Computed values

Ag9Cu3V4O16 [#1], (011)-oriented surface; r²SCAN (remark: may be polar); surface energy γ 0.52 J m-2
Ag2Zn3SiO6 [#157], (2-1-11)-oriented surface; r²SCAN (remark: may be polar); surface energy γ 0.85 J m-2